- orthorhombic LaYO3 (Pnma), +2.4% biaxial strain in the (001) plane, other dimensions held: r2SCAN meta-GGA (remark: without LO-TO splitting) highest zone-center phonon 573 cm⁻¹
- Cd2Mg4SOTe4 (C2): r2SCAN meta-GGA electron effective mass 0.20 electron masses
- Nb₃CO₂ (Amm2): HSE06 hybrid DFT volume 11.7 Å³ per atom
- ordered Sn₀.₂Ge₀.₆Si₀.₂ (Imm2): HSE06 hybrid DFT calculated smallest direct gap 0.403 eV
- Hf₂CN₄ (P3̄m1): DFT-LDA volume 11.9 Å³ per atom
- NaScBa₂O₄ (P4/mmm): DFT (PBEsol) (remark: doubtful) hole mass (harmonic mean over directions) 0.809 m_e
- In2GaP2As (I-4m2), -1.5% biaxial strain in the (001) plane: BEEF-vdW calculated band gap 0.21 eV
- Hg₃CdMgSe₅ (R3m): TASK electron effective mass 0.06 electron masses